Simulation summary

HSEsol run on (100) RbMgMnCl6 surface (C2), d_slab = 6.5 Å finished: VBM depth below vacuum = 8.21 eV